Calculated properties

Calculations on CH₃N(CH₂)CH₃* on Al-terminated NiAl(100) with optB88-vdW//rev-vdW-DF2 (remark: the same calculation in rev-vdW-DF2 missed its lab check) yield an energy of formation from CH₄(g), NH₃(g) and H₂(g) of 1.15 eV. Calculations on Mo((CH3)3CN)2(N(CH3)2) adsorbed on Si-terminated Mo5Si3(110) with optB88-vdW//rev-vdW-DF2 (remark: the same calculation in rev-vdW-DF2 missed its lab check) yield an E_form using solid Mo and CH₄, NH₃ and H₂ gases as references of 5.92 eV.